Simulation summary

Task: estimate the rev-vdW-DF2 result for N at a subsurface interstitial site of Si-terminated IrSi(011) (axes b < a < c, the most weakly bound atom of an adsorbed layer of 5.1 N atoms/nm² (4 per cell), with the others left on the surface, most stable site up to 2.15 Å deep) (remark: the layer reconstructs the surface, and other reconstructions may be lower; a whole plane shifted sideways, so it may depend on the slab's size; metastable, as a structure with another adatom moved lies lower).
Answer: vibrational frequency of N in the fixed host (lowest of three modes) 499 cm⁻¹, vibrational frequency of N in the fixed host (middle of three modes) 629 cm⁻¹ and vibrational frequency of N in the fixed host (highest of three modes) 741 cm⁻¹